DFT results

Q³ α-cristobalite SiO2(101) surface (4.9 SiOH nm⁻²), band of the Si-O stretch of O bonded to Ru and Si (one mode per cell) at the reacting site after the step O-Ru(C5H5)(CO)2* + H2O → O-Ru(OH)(CO)2* + CpH (earlier: RuCpEt(CO)2 binds at O-H and loses Et as C2H6), in-plane cell area of 1.6 nm² by DFT-PBEsol (remark: such values missed their lab check in r2SCAN+rVV10; the product may have lower forms) -> harmonic wavenumber 981 cm^-1